Relaxed structures from a DFT study of these cases:
- an O vacancy with added S near the interface of HfO2 on Si(001)
- an O vacancy near the interface of HfO2 on Si(001)

They can include metastable forms and reference structures, such as a clean host or a free molecule. Learned potentials proposed many of the starting structures, and made any amorphous part.

A periodic cell (H4Hf39O89SSi104), relaxed in r2SCAN:
237
Lattice="10.8885 0 0 0 10.8885 0 -0.3885 -0.5417 31.6355" pbc="T T T"
O 1.308 9.326 0.149
O 1.199 4.134 0.256
Si 7.638 8.357 0.37
Si 0.152 10.468 0.406
Si 5.354 10.69 0.419
Si 2.407 3.052 0.524
Si 7.441 3.161 0.711
Si 5.821 4.953 0.727
Si 10.876 5.171 0.651
Si 2.382 8.2 0.659
Si 1.241 1.293 1.661
Si 9.321 9.451 1.678
Si 6.54 1.313 1.815
Si 9.306 3.995 1.897
Si 3.971 4.076 1.916
Si 6.7 6.772 1.882
Si 3.923 9.472 1.851
Si 1.148 6.726 1.954
Si 2.553 -0.011 3.147
Si 8.01 -0.046 3.084
Si 10.725 2.575 3.116
Si 5.279 8.099 3.199
Si 10.628 8.126 3.176
Si 5.221 2.627 3.256
Si 2.587 5.416 3.252
Si 8.059 5.441 3.265
Si 9.357 1.273 4.506
Si 1.188 3.986 4.496
Si 6.634 4.034 4.535
Si 1.158 9.496 4.485
Si 6.662 9.488 4.494
Si 3.878 1.283 4.594
Si 3.915 6.778 4.59
Si 9.387 6.772 4.623
Si 5.29 -0.074 5.884
Si 10.701 -0.067 5.883
Si 2.523 2.662 5.907
Si 8.007 2.657 5.864
Si 5.275 5.387 5.905
Si 10.759 5.366 5.892
Si 2.519 8.14 5.88
Si 7.985 8.135 5.902
Si 1.165 1.298 7.244
Si 6.644 1.298 7.241
Si 3.905 4.024 7.25
Si 9.368 4.016 7.223
Si 6.632 6.763 7.246
Si 3.908 9.468 7.233
Si 1.206 6.741 7.259
Si 9.352 9.47 7.262
Si 2.547 -0.058 8.573
Si 7.992 -0.063 8.618
Si 5.27 2.656 8.592
Si 10.714 2.666 8.597
Si 2.57 5.386 8.621
Si 8.009 5.389 8.56
Si 5.254 8.104 8.597
Si 10.709 8.095 8.604
Si 3.89 1.293 9.942
Si 6.646 4.043 9.912
Si 1.204 9.463 9.933
Si 9.365 1.306 9.953
Si 1.199 4.011 9.96
Si 3.932 6.741 9.981
Si 9.35 6.721 9.954
Si 6.604 9.461 9.965
Si 5.232 -0.053 11.314
Si 10.749 -0.054 11.287
Si 2.545 2.636 11.326
Si 8.003 2.698 11.262
Si 5.302 5.363 11.316
Si 10.741 5.383 11.305
Si 2.555 8.112 11.303
Si 7.945 8.052 11.296
Si 9.345 9.446 12.541
Si 6.595 1.386 12.586
Si 9.384 4.011 12.642
Si 1.198 1.277 12.722
Si 3.93 3.996 12.653
Si 1.222 6.74 12.661
Si 6.626 6.695 12.736
Si 3.882 9.462 12.695
Si 7.971 -0.029 13.784
Si 10.682 8.116 13.927
Si -0.17 2.672 14.044
Si 2.614 5.363 14.004
Si 5.207 8.07 14.045
Si 2.545 -0.084 14.12
Si 5.285 2.688 14.066
Si 8.07 5.329 14.051
Si 6.666 9.523 15.146
Si 9.282 1.225 15.24
Si 3.991 1.257 15.447
Si 1.222 4.041 15.375
Si 9.459 6.715 15.366
Si 1.116 9.395 15.401
Si 6.791 3.922 15.453
Si 3.859 6.743 15.478
Si 8.116 8.283 16.44
O 6.314 4.966 16.621
Si 1.968 7.58 16.583
Si 10.334 10.544 16.564
Si 5.547 -0.032 16.717
Si 7.75 2.197 16.706
Si 2.69 2.755 16.68
Si 0.335 5.812 16.672
O 9.178 9.427 17.194
O 6.659 1.066 17.28
Si 5.106 5.849 17.309
O 7.033 7.633 17.433
O 2.041 1.909 17.906
H 8.417 2.783 17.897
S 3.681 4.252 17.893
O 10.546 0.361 18.041
H 2.254 7.964 17.986
O 4.98 9.924 17.971
O -0.014 5.381 18.193
Hf 5.909 8.11 19.041
Hf 9.23 10.226 19.331
Hf 0.983 1.365 19.465
O 7.693 9.022 19.458
O 1.644 10.254 19.598
O 3.847 7.972 19.652
Hf 3.653 10.068 19.735
O 10.586 2.82 19.795
O 8.107 0.913 19.914
O 8.618 6.112 19.91
O 4.375 1.115 19.968
Hf 10.172 4.832 19.967
O 6.052 3.043 20.154
Hf 4.016 3.211 20.353
O 10.082 8.731 20.362
O 2.506 4.599 20.637
Hf 6.922 4.909 20.638
O 6.5 7.05 20.62
O 5.471 9.742 20.651
O 10.488 0.359 20.813
Hf 6.291 0.871 20.834
O 8.593 3.778 20.78
O 2.142 2.019 21.037
O 4.862 5.08 21.105
Hf 8.342 7.833 21.148
Hf 3.355 6.65 21.183
Hf 9.239 1.983 21.443
Hf 0.864 9.591 21.524
O 0.325 5.302 21.578
O 1.534 7.661 21.633
O 2.961 10.106 21.672
O 7.563 10.002 21.939
O 7.333 1.949 22.252
O 4.082 2.907 22.39
Hf 1.662 3.857 22.358
O 4.476 7.68 22.361
O 9.123 6.405 22.466
O -0.197 2.835 22.59
O 6.932 4.932 22.613
O 5.24 0.5 22.696
Hf 3.196 0.898 22.792
Hf 5.667 9.18 22.824
O 10.205 8.783 22.916
O 3.064 5.492 23.009
Hf 0.152 6.801 23.028
O 7.386 8.004 23.209
O 1.101 -0.203 23.294
Hf 5.01 4.566 23.332
O 9.271 0.772 23.412
O 2.042 2.288 23.721
Hf 8.614 9.785 23.731
Hf 0.217 1.505 24.135
Hf 6.755 1.525 24.146
O 0.867 5.084 24.096
Hf 7.862 6.079 24.087
O 1.638 7.771 24.383
O 3.316 -0.232 24.524
O 6.006 3.298 24.522
O 6.671 10.392 24.506
O 5.756 6.041 24.575
O 4.958 8.626 24.802
O 9.941 6.696 24.877
Hf 2.614 6.052 25.004
O 3.677 4.298 25.15
O 8.555 4.479 25.26
Hf 1.666 9.616 25.3
O 5.102 1.371 25.624
O 0.26 2.904 25.574
O 8.884 9.668 25.723
O 0.743 0.44 25.838
O 8.014 1.558 25.775
Hf 10.528 4.846 25.812
O 7.662 7.145 25.86
Hf 4.781 10.313 25.951
Hf 5.678 7.302 26.148
Hf 4.403 3.04 26.459
O 3.664 6.885 26.534
O 1.412 5.711 26.598
Hf 9.431 7.825 26.607
O 0.36 8.754 26.766
O 3.05 9.535 26.826
Hf 7.802 3.328 26.866
O 5.954 4.247 26.942
O 6.231 9.238 27.095
Hf 8.019 -0.1 27.327
Hf 0.488 1.871 27.396
O 2.518 2.741 27.374
O 9.779 3.423 27.385
O 9.889 6.038 27.544
O 9.822 0.546 27.891
O 4.499 0.359 27.977
O 7.081 1.728 28.016
O 6.139 6.771 28.141
Hf 2.359 6.721 28.178
O 8.905 8.949 28.238
O 1.44 0.269 28.587
O 3.692 5.325 28.709
Hf -0.062 9.771 28.717
O 4.749 2.987 28.785
O 7.84 4.348 28.776
Hf 5.881 4.932 28.916
Hf 3.125 9.977 28.858
Hf 10.098 4.668 29.047
O 1.639 8.515 29.041
O 0.54 3.023 29.117
O 6.944 -0.405 29.225
Hf 2.518 3.663 29.184
O 1.212 5.415 29.221
O 4.358 8.443 29.235
Hf 6.351 8.519 29.21
Hf 5.649 1.202 29.31
O 7.487 7.345 30.475
O 10.198 10.269 30.536
O 4.412 -0.046 30.646
O 2.792 2.418 30.731
O 5.34 4.874 30.818
H 7.252 2.294 30.86
O 9.768 5.14 30.938
H 2.643 6.987 31.134
O 6.081 8.997 31.557

A periodic cell (H4Hf39O89SSi104, charge +2), relaxed in HSE06:
237
Lattice="10.8885 0 0 0 10.8885 0 -0.3885 -0.5417 31.6355" pbc="T T T"
O 1.234 4.157 0.246
O 1.327 9.333 0.161
Si 7.65 8.349 0.392
Si 0.162 10.459 0.43
Si 5.364 10.673 0.425
Si 2.4 3.038 0.568
Si 7.447 3.152 0.744
Si 5.835 4.943 0.748
Si -0.004 5.161 0.655
Si 2.386 8.197 0.682
Si 1.236 1.286 1.695
Si 9.331 9.446 1.7
Si 6.546 1.297 1.831
Si 9.326 3.984 1.913
Si 3.981 4.067 1.933
Si 6.71 6.765 1.899
Si 3.935 9.463 1.866
Si 1.149 6.718 1.966
Si 8.024 -0.05 3.104
Si 10.734 2.571 3.148
Si 2.572 -0.016 3.162
Si 5.295 8.095 3.217
Si 10.64 8.12 3.195
Si 5.234 2.619 3.271
Si 2.599 5.414 3.264
Si 8.079 5.438 3.275
Si 9.368 1.268 4.531
Si 1.207 3.983 4.514
Si 6.655 4.028 4.543
Si 1.179 9.489 4.497
Si 6.681 9.482 4.51
Si 3.896 1.272 4.61
Si 3.932 6.772 4.606
Si 9.404 6.765 4.64
Si 5.313 -0.079 5.899
Si 10.725 -0.072 5.895
Si 2.544 2.652 5.918
Si 8.025 2.658 5.882
Si 5.299 5.38 5.916
Si 10.78 5.364 5.908
Si 2.541 8.137 5.893
Si 8.007 8.132 5.915
Si 9.391 4.016 7.241
Si 3.934 9.463 7.245
Si 1.184 1.296 7.259
Si 6.668 1.295 7.254
Si 3.935 4.002 7.254
Si 1.233 6.737 7.271
Si 6.66 6.758 7.257
Si 9.38 9.464 7.271
Si 2.578 -0.055 8.58
Si 8.026 -0.061 8.621
Si 5.304 2.651 8.611
Si 10.734 2.665 8.615
Si 2.596 5.36 8.612
Si 8.041 5.396 8.58
Si 5.283 8.097 8.606
Si 10.739 8.095 8.613
Si 6.682 4.045 9.929
Si 1.236 9.466 9.934
Si 3.921 1.289 9.958
Si 9.383 1.311 9.972
Si 1.226 4.008 9.974
Si 3.971 6.696 9.962
Si 9.392 6.725 9.976
Si 6.643 9.463 9.96
Si 2.585 8.059 11.248
Si 5.276 -0.061 11.313
Si -0.101 -0.039 11.288
Si 2.581 2.644 11.34
Si 8.032 2.712 11.295
Si -0.107 5.38 11.334
Si 5.338 5.352 11.339
Si 7.982 8.065 11.3
Si 9.382 9.468 12.536
Si 6.591 1.414 12.606
Si 3.95 9.355 12.608
Si 1.25 1.278 12.728
Si 3.966 3.988 12.691
Si 9.432 4.017 12.688
Si 1.278 6.745 12.677
Si 6.685 6.687 12.738
Si 8.022 0.03 13.755
Si -0.169 8.126 13.909
Si 2.606 -0.218 13.964
Si 2.694 5.398 14.05
Si -0.094 2.693 14.088
Si 5.271 2.674 14.148
Si 8.106 5.348 14.093
Si 5.275 8.049 14.051
Si 6.713 9.569 15.086
Si 9.27 1.319 15.241
Si 1.161 9.405 15.346
Si 3.989 1.013 15.374
Si 1.206 4.199 15.417
Si 9.482 6.78 15.375
Si 6.717 4.075 15.508
Si 3.961 6.745 15.571
O 2.71 1.553 16.303
Si 8.156 8.38 16.388
Si 10.39 -0.259 16.499
Si 2.021 7.634 16.608
Si 5.604 -0.074 16.714
Si 7.7 2.286 16.712
Si 0.329 5.93 16.711
Si 2.516 3.029 16.94
Si 5.437 5.456 17
O 6.686 1.07 17.247
O 9.222 9.526 17.167
O 7.052 7.754 17.371
S 4.494 3.556 17.518
H 8.379 2.801 17.93
O 10.633 0.469 17.98
H 2.236 8.107 17.995
O 5.051 9.901 18.01
O 0.048 5.422 18.234
O 2.119 2.719 18.5
O 5.818 5.936 18.544
Hf 5.979 8.066 19.038
Hf 9.231 10.301 19.229
Hf 0.917 1.449 19.484
O 7.693 9.105 19.471
O 3.851 7.934 19.63
O 1.69 10.401 19.558
Hf 3.671 10.029 19.718
O 10.483 2.881 19.812
O 8.725 6.288 19.842
O 8.103 0.957 19.9
O 4.515 1.043 19.988
Hf 10.195 4.921 19.99
Hf 3.893 3.08 20.079
O 5.759 3.598 20.183
O 10.125 8.853 20.25
Hf 6.962 5.129 20.457
O 3.039 4.815 20.569
O 6.572 7.173 20.75
O 5.418 9.617 20.716
O 10.464 0.448 20.796
O 8.533 3.922 20.755
Hf 6.369 0.578 20.897
O 2.114 2.08 21.051
Hf 3.155 6.785 21.204
Hf 8.466 7.917 21.172
Hf 9.186 2.095 21.408
O 0.587 5.3 21.481
Hf 0.801 9.685 21.494
O 1.448 7.746 21.627
O 2.905 10.144 21.649
O 7.543 9.976 21.939
O 7.258 1.94 22.154
O 4.033 2.959 22.314
Hf 1.805 3.813 22.398
O 6.62 5.125 22.441
O 9.142 6.287 22.4
O 4.432 7.614 22.355
O -0.19 2.847 22.573
O 5.252 0.422 22.725
Hf 3.238 0.884 22.8
O 10.084 8.714 22.761
Hf 5.674 9.043 22.862
O 3.138 5.442 23.007
Hf 0.141 6.754 23.046
O 7.448 7.988 23.241
O 0.981 -0.255 23.305
O 9.158 0.812 23.425
Hf 5.027 4.411 23.493
O 2.034 2.245 23.719
Hf 8.609 9.767 23.776
Hf 7.801 6.034 24.049
Hf 0.174 1.502 24.125
Hf 6.832 1.464 24.108
O 0.899 5.043 24.063
O 1.627 7.719 24.367
O 3.28 -0.241 24.504
O 6.281 3.299 24.481
O 6.701 10.342 24.503
O 5.74 5.998 24.628
O 9.939 6.673 24.837
O 4.946 8.613 24.795
Hf 2.64 6.005 25.016
O 3.716 4.194 25.218
O 8.563 4.476 25.214
Hf 1.642 9.587 25.325
O 5.1 1.406 25.553
O 0.264 2.875 25.569
O 8.925 9.638 25.717
O 0.716 0.419 25.818
O 8.02 1.492 25.79
Hf 10.518 4.81 25.803
O 7.657 7.117 25.815
Hf 4.778 10.329 25.926
Hf 5.682 7.3 26.188
O 3.657 6.862 26.534
Hf 4.322 2.916 26.633
O 1.414 5.676 26.57
Hf 9.427 7.783 26.605
Hf 7.753 3.295 26.815
O 0.361 8.703 26.754
O 3.061 9.546 26.802
O 5.889 4.157 26.953
O 6.218 9.232 27.068
Hf 8.015 -0.121 27.341
O 9.74 3.396 27.341
Hf 0.445 1.834 27.411
O 2.445 2.713 27.461
O 9.877 5.996 27.504
O 4.489 0.403 27.939
O 9.812 0.501 27.911
O 7.072 1.703 28.01
O 6.132 6.743 28.147
Hf 2.33 6.673 28.183
O 8.902 8.908 28.223
O 1.423 0.231 28.569
O 7.813 4.327 28.724
O 3.644 5.268 28.728
Hf -0.066 9.736 28.749
O 4.734 2.945 28.828
Hf 3.135 9.963 28.844
Hf 5.844 4.89 28.923
Hf 10.009 4.629 29.04
O 1.657 8.493 29.015
O 0.447 2.995 29.129
O 6.944 -0.432 29.206
O 1.15 5.391 29.2
O 4.375 8.451 29.208
Hf 6.365 8.493 29.242
Hf 5.664 1.174 29.336
Hf 2.406 3.65 29.272
O 7.502 7.34 30.494
O 4.433 -0.07 30.63
O 10.208 10.244 30.55
O 2.753 2.372 30.757
O 5.375 4.846 30.826
H 7.234 2.284 30.882
O 9.76 5.096 30.934
H 2.638 6.987 31.149
O 6.09 8.983 31.545

A periodic cell (H4Hf39O89SSi104, charge +1, net moment 1 μB), relaxed in HSE06:
237
Lattice="10.8885 0 0 0 10.8885 0 -0.3885 -0.5417 31.6355" pbc="T T T"
O 1.297 9.343 0.166
O 1.176 4.14 0.286
Si 7.628 8.376 0.407
Si 0.145 10.486 0.418
Si 5.347 10.698 0.423
Si 2.385 3.066 0.565
Si 5.811 4.967 0.742
Si 10.855 5.183 0.657
Si 2.361 8.219 0.695
Si 7.418 3.177 0.758
Si 1.215 1.312 1.692
Si 9.307 9.483 1.7
Si 6.509 1.327 1.841
Si 9.284 4.025 1.923
Si 3.952 4.105 1.936
Si 6.671 6.793 1.903
Si 3.903 9.502 1.87
Si 1.113 6.745 1.971
Si 7.988 -0.021 3.105
Si 10.699 2.601 3.14
Si 2.533 0.014 3.174
Si 5.253 8.126 3.218
Si 10.601 8.15 3.198
Si 5.192 2.651 3.277
Si 2.559 5.442 3.267
Si 8.029 5.468 3.29
Si 9.326 1.304 4.527
Si 1.161 4.015 4.514
Si 1.132 9.521 4.506
Si 6.636 9.516 4.511
Si 3.848 1.315 4.622
Si 6.602 4.061 4.559
Si 3.881 6.81 4.605
Si 9.354 6.805 4.647
Si 5.264 -0.045 5.901
Si 10.669 -0.037 5.9
Si 2.49 2.696 5.93
Si 7.977 2.686 5.885
Si 5.234 5.42 5.923
Si 10.73 5.396 5.909
Si 2.489 8.167 5.901
Si 7.953 8.17 5.924
Si 9.338 4.048 7.24
Si 3.88 9.498 7.247
Si 1.128 1.332 7.26
Si 6.612 1.33 7.261
Si 3.86 4.064 7.276
Si 1.173 6.772 7.279
Si 6.592 6.8 7.258
Si 9.317 9.509 7.284
Si 2.515 -0.026 8.577
Si 7.959 -0.024 8.647
Si 5.236 2.696 8.6
Si 10.679 2.7 8.619
Si 7.968 5.425 8.562
Si 5.222 8.14 8.618
Si 10.673 8.128 8.615
Si 2.519 5.42 8.659
Si 3.853 1.334 9.937
Si 6.608 4.085 9.919
Si 1.17 9.5 9.935
Si 9.328 1.356 9.984
Si 1.139 4.046 10.007
Si 3.9 6.777 10.003
Si 9.303 6.756 9.954
Si 6.569 9.499 9.992
Si 5.196 0.009 11.319
Si 10.721 -0.017 11.292
Si 2.52 2.665 11.336
Si 7.959 2.76 11.287
Si 5.271 5.394 11.335
Si 10.64 5.413 11.343
Si 7.915 8.076 11.309
Si 2.516 8.154 11.307
Si 9.314 9.483 12.535
Si 6.55 1.457 12.602
Si 1.161 6.775 12.634
Si 1.165 1.321 12.725
Si 3.911 4.014 12.67
Si 9.261 4.081 12.739
Si 3.837 9.531 12.682
Si 6.593 6.723 12.759
Si 7.936 0.023 13.748
Si 10.657 8.155 13.915
Si 10.671 2.719 14.028
Si 2.542 5.378 13.953
Si 5.183 8.134 13.996
Si 2.521 -0.027 14.132
Si 5.26 2.733 14.136
Si 7.936 5.39 14.227
Si 6.636 9.578 15.105
Si 9.255 1.265 15.198
Si 3.799 6.783 15.325
Si 1.18 4.06 15.362
Si 9.446 6.782 15.386
Si 1.123 9.407 15.378
Si 3.983 1.284 15.492
Si 6.606 3.984 15.697
Si 8.118 8.391 16.394
Si 10.363 -0.278 16.507
Si 0.326 5.849 16.649
Si 1.988 7.584 16.566
Si 5.559 -0.026 16.741
Si 7.758 2.209 16.706
Si 2.693 2.828 16.686
O 9.191 9.522 17.158
O 6.693 1.057 17.27
O 7.021 7.823 17.393
S 3.502 4.603 17.675
H 8.493 2.733 17.884
Si 5.629 4.582 17.863
O 10.624 0.425 17.981
O 2.176 2.034 18.006
H 2.295 7.978 17.96
O 5.026 9.935 18.018
O -0.014 5.397 18.17
O 5.989 5.948 18.68
Hf 6.017 8.043 19.093
O 5.894 3.556 19.15
Hf 9.303 10.247 19.247
Hf 1.02 1.389 19.455
O 7.719 9.113 19.509
O 3.909 7.894 19.622
O 1.715 10.293 19.562
Hf 3.709 10.023 19.727
O 10.626 2.866 19.828
O 8.161 0.909 19.872
Hf 10.16 4.882 19.927
O 8.69 6.263 19.909
O 4.628 1.074 20.038
Hf 4.062 3.193 20.326
O 10.182 8.775 20.253
Hf 6.948 5.158 20.532
O 8.496 3.821 20.579
O 2.562 4.517 20.579
O 5.439 9.553 20.715
O 10.516 0.396 20.779
Hf 6.443 0.458 20.879
O 6.62 7.215 20.878
O 2.252 2.001 20.979
O 4.921 4.991 21.109
Hf 3.332 6.588 21.168
Hf 8.519 7.921 21.24
Hf 9.209 2.051 21.343
O 0.379 5.3 21.518
Hf 0.88 9.587 21.483
O 1.559 7.649 21.609
O 2.96 10.117 21.651
O 7.606 9.911 21.953
O 7.259 1.913 22.082
O 4.278 2.799 22.299
Hf 1.64 3.814 22.305
O 4.418 7.565 22.4
O 9.169 6.35 22.461
O -0.221 2.817 22.558
O 6.967 4.979 22.556
O 5.324 0.312 22.728
Hf 3.315 0.856 22.771
O 10.135 8.718 22.773
Hf 5.715 8.963 22.867
O 3.08 5.367 22.961
Hf 0.188 6.763 23.034
O 1.024 -0.312 23.304
Hf 5.107 4.511 23.31
O 7.497 7.994 23.342
O 9.183 0.805 23.407
O 2.06 2.228 23.607
Hf 8.641 9.77 23.812
Hf 0.229 1.456 24.084
Hf 6.833 1.48 24.077
O 0.892 5.032 24.054
Hf 7.9 6.021 24.091
O 6.198 3.279 24.425
O 1.664 7.706 24.365
O 3.318 -0.253 24.505
O 6.752 10.352 24.547
O 5.787 6.015 24.565
O 4.994 8.593 24.794
O 9.982 6.658 24.869
Hf 2.668 5.969 24.971
O 3.756 4.215 25.13
O 8.612 4.433 25.242
Hf 1.686 9.565 25.301
O 5.127 1.379 25.54
O 0.306 2.843 25.532
O 8.968 9.607 25.746
O 0.752 0.397 25.797
O 8.028 1.496 25.778
Hf 10.569 4.781 25.796
O 7.701 7.052 25.908
Hf 4.828 10.306 25.911
Hf 5.72 7.262 26.172
Hf 4.388 2.964 26.503
O 3.694 6.831 26.5
O 1.467 5.637 26.554
Hf 9.476 7.751 26.628
Hf 7.82 3.274 26.834
O 0.407 8.69 26.762
O 3.105 9.505 26.791
O 5.96 4.159 26.934
O 6.25 9.188 27.077
Hf 8.053 -0.142 27.336
O 9.811 3.366 27.346
Hf 0.507 1.814 27.374
O 2.523 2.691 27.386
O 9.953 5.967 27.527
O 4.543 0.344 27.929
O 9.858 0.488 27.886
O 7.13 1.683 28.024
Hf 2.377 6.659 28.147
O 6.148 6.718 28.156
O 8.953 8.896 28.242
O 1.469 0.217 28.556
O 7.866 4.303 28.736
O 3.706 5.263 28.683
Hf -0.029 9.726 28.739
O 4.763 2.93 28.8
Hf 3.164 9.937 28.814
Hf 5.894 4.866 28.914
Hf 10.104 4.599 29.038
O 1.687 8.47 29.015
O 0.543 2.968 29.102
O 6.972 -0.456 29.203
Hf 2.509 3.621 29.204
O 1.232 5.359 29.195
O 4.393 8.425 29.228
Hf 6.375 8.475 29.224
Hf 5.688 1.155 29.302
O 7.494 7.352 30.52
O 10.221 10.275 30.535
O 4.44 -0.055 30.623
O 2.767 2.421 30.773
O 5.372 4.843 30.815
H 7.226 2.305 30.904
O 9.779 5.112 30.915
H 2.625 6.998 31.177
O 6.076 9.007 31.575

A periodic cell (H4Hf39O89SSi104), relaxed in HSE06:
237
Lattice="10.8885 0 0 0 10.8885 0 -0.3885 -0.5417 31.6355" pbc="T T T"
O 1.322 9.347 0.181
O 1.182 4.136 0.305
Si 7.639 8.387 0.403
Si 0.16 10.481 0.41
Si 5.367 10.715 0.44
Si 2.399 3.07 0.559
Si 5.828 4.969 0.742
Si 10.866 5.186 0.663
Si 2.386 8.22 0.702
Si 7.439 3.18 0.763
Si 1.23 1.311 1.686
Si 9.325 9.481 1.702
Si 6.533 1.335 1.858
Si 9.299 4.027 1.933
Si 3.97 4.103 1.936
Si 6.69 6.796 1.903
Si 3.925 9.504 1.879
Si 1.135 6.745 1.976
Si 8.011 -0.02 3.113
Si 10.718 2.599 3.142
Si 2.546 0.013 3.173
Si 5.273 8.125 3.224
Si 10.621 8.15 3.2
Si 5.211 2.655 3.285
Si 2.582 5.441 3.272
Si 8.045 5.471 3.293
Si 9.349 1.303 4.536
Si 1.181 4.012 4.517
Si 1.151 9.52 4.511
Si 6.658 9.514 4.516
Si 3.865 1.312 4.62
Si 6.621 4.063 4.564
Si 3.905 6.806 4.615
Si 9.375 6.803 4.648
Si 5.281 -0.047 5.902
Si 10.692 -0.041 5.909
Si 2.51 2.69 5.932
Si 7.995 2.687 5.891
Si 5.261 5.415 5.936
Si 10.749 5.393 5.91
Si 2.509 8.166 5.906
Si 7.975 8.166 5.927
Si 9.358 4.049 7.245
Si 1.153 1.328 7.269
Si 6.628 1.328 7.262
Si 3.884 4.052 7.278
Si 1.192 6.767 7.281
Si 6.624 6.796 7.269
Si 3.9 9.498 7.253
Si 9.338 9.501 7.289
Si 2.538 -0.028 8.591
Si 7.974 -0.031 8.641
Si 5.253 2.685 8.614
Si 10.699 2.697 8.619
Si 8.005 5.428 8.584
Si 5.242 8.134 8.618
Si 10.695 8.122 8.624
Si 2.544 5.41 8.652
Si 6.629 4.083 9.918
Si 1.192 9.491 9.943
Si 3.873 1.323 9.968
Si 9.345 1.344 9.972
Si 1.166 4.041 10.001
Si 3.918 6.766 9.995
Si 9.346 6.755 9.991
Si 6.589 9.492 9.989
Si 5.213 -0.028 11.337
Si 10.734 -0.024 11.288
Si 7.981 2.747 11.27
Si 5.291 5.395 11.331
Si 2.537 8.133 11.308
Si 7.935 8.087 11.321
Si 2.524 2.666 11.352
Si 10.713 5.409 11.369
Si 6.576 1.434 12.582
Si 9.339 9.487 12.555
Si 1.164 1.304 12.732
Si 3.92 4.03 12.666
Si 9.311 4.056 12.702
Si 1.232 6.77 12.699
Si 3.853 9.477 12.703
Si 6.608 6.731 12.755
Si 7.974 0.046 13.77
Si 10.671 8.142 13.933
Si 10.678 2.705 14.045
Si 2.507 -0.077 14.11
Si 5.258 2.706 14.073
Si 2.649 5.404 14.053
Si 7.986 5.372 14.143
Si 5.2 8.108 14.056
Si 6.658 9.598 15.099
Si 9.23 1.303 15.272
Si 1.202 4.068 15.348
Si 3.964 1.244 15.422
Si 9.446 6.756 15.379
Si 1.103 9.398 15.413
Si 6.6 4.026 15.55
Si 3.949 6.755 15.563
Si 8.084 8.349 16.384
Si 2.625 2.716 16.618
Si 1.983 7.57 16.609
Si 10.303 10.578 16.558
Si 5.524 -0.018 16.708
Si 7.662 2.287 16.735
Si 0.322 5.821 16.665
Si 5.303 5.38 17.035
O 9.143 9.465 17.166
O 6.597 1.122 17.259
O 6.924 7.715 17.284
S 3.673 4.179 17.808
O 1.96 1.919 17.853
H 8.347 2.825 17.934
O 4.971 9.924 17.94
O 10.525 0.358 18.042
H 2.178 7.981 18.018
O -0.037 5.369 18.172
O 5.855 5.825 18.523
Hf 5.988 8.002 19.056
Hf 9.22 10.208 19.324
O 7.734 8.94 19.415
Hf 0.977 1.352 19.455
O 3.921 7.901 19.595
O 1.67 10.258 19.568
Hf 3.689 10.02 19.706
O 10.585 2.824 19.798
O 8.083 0.883 19.894
O 4.345 1.091 19.935
O 8.609 6.142 19.887
Hf 10.136 4.842 19.951
O 6.019 3.014 20.122
Hf 4.002 3.191 20.346
O 10.122 8.735 20.328
Hf 6.868 4.962 20.498
O 2.508 4.583 20.596
O 5.505 9.739 20.61
O 8.534 3.775 20.67
O 10.484 0.362 20.79
Hf 6.259 0.898 20.793
O 6.534 7.125 20.772
O 2.142 2.023 21.007
O 4.849 5.067 21.102
Hf 3.355 6.625 21.172
Hf 8.399 7.843 21.199
Hf 9.225 2.002 21.389
Hf 0.87 9.57 21.488
O 0.328 5.282 21.552
O 1.537 7.641 21.608
O 2.961 10.09 21.636
O 7.641 9.879 21.897
O 7.335 1.92 22.213
Hf 1.647 3.834 22.321
O 4.103 2.863 22.357
O 4.432 7.692 22.351
O 6.928 4.941 22.54
O 9.147 6.364 22.46
O -0.22 2.82 22.571
O 5.258 0.451 22.657
Hf 3.209 0.858 22.77
Hf 5.72 9.118 22.769
O 10.202 8.739 22.873
O 3.072 5.453 22.98
Hf 0.167 6.774 23.022
O 1.097 -0.243 23.274
Hf 5.045 4.535 23.287
O 7.432 7.972 23.278
O 9.253 0.759 23.41
O 2.033 2.255 23.665
Hf 8.632 9.758 23.736
Hf 0.218 1.476 24.102
Hf 6.786 1.498 24.119
O 0.884 5.053 24.076
Hf 7.859 6.021 24.056
O 1.649 7.734 24.373
O 6.697 10.366 24.447
O 3.32 -0.254 24.507
O 6.044 3.273 24.475
O 5.756 6.009 24.551
O 4.997 8.601 24.778
O 9.957 6.658 24.869
Hf 2.638 6.007 24.976
O 3.694 4.253 25.127
O 8.577 4.432 25.245
Hf 1.676 9.585 25.283
O 5.125 1.345 25.593
O 0.272 2.863 25.555
O 8.884 9.614 25.724
O 0.748 0.408 25.807
O 8.009 1.513 25.779
Hf 10.541 4.807 25.794
O 7.675 7.052 25.878
Hf 4.806 10.282 25.91
Hf 5.7 7.271 26.13
Hf 4.406 3 26.439
O 3.68 6.846 26.513
O 1.436 5.665 26.57
Hf 9.437 7.777 26.594
O 0.368 8.725 26.752
O 3.077 9.505 26.797
Hf 7.818 3.293 26.86
O 5.96 4.188 26.939
O 6.249 9.204 27.072
Hf 8.041 -0.132 27.328
Hf 0.506 1.832 27.374
O 2.534 2.7 27.367
O 9.799 3.389 27.371
O 9.925 5.995 27.532
O 9.85 0.501 27.879
O 4.527 0.327 27.954
O 7.122 1.699 28.031
Hf 2.359 6.666 28.143
O 6.136 6.738 28.143
O 8.929 8.91 28.232
O 1.459 0.225 28.566
O 3.7 5.285 28.698
Hf -0.043 9.731 28.707
O 4.756 2.947 28.795
O 7.852 4.324 28.755
Hf 3.148 9.939 28.813
Hf 5.882 4.891 28.909
Hf 10.111 4.627 29.037
O 1.671 8.469 29.009
O 0.554 2.983 29.1
O 6.965 -0.441 29.206
Hf 2.526 3.623 29.18
O 1.229 5.366 29.206
Hf 6.38 8.489 29.2
Hf 5.669 1.165 29.293
O 4.401 8.458 29.262
O 7.493 7.367 30.517
O 10.226 10.252 30.531
O 4.454 -0.02 30.662
O 2.774 2.434 30.768
O 5.375 4.85 30.822
H 7.262 2.302 30.919
O 9.785 5.117 30.928
H 2.648 7 31.184
O 6.096 9.026 31.605
